{"compound": "AgCu2Sn", "space_group": "Amm2", "system": "under biaxial strain of +1.5% in the (100) plane", "method": "PBEsol", "longest distance from Cu to its first shell of neighbours [Å]": 3.134}
{"compound": "Be2ZnBr6", "space_group": "C222", "method": "PBEsol", "formation energy [eV per atom]": -0.98}
{"compound": "Li2AuGe", "space_group": "F-43m", "system": "under uniaxial strain of -0.8% in the [001] direction", "method": "PBEsol", "density [g/cm³]": 8.126, "mean distance to the nearest neighbour [Å]": 2.660, "shortest distance from Au to its first shell of neighbours [Å]": 2.660, "longest distance from Au to its first shell of neighbours [Å]": 2.660, "mean transverse strain [%]": 0.331}
{"compound": "LiGa3", "space_group": "Pm-3m", "method": "r²SCAN", "lowest optical phonon at the zone centre (negative if imaginary) [cm⁻¹]": 93.88}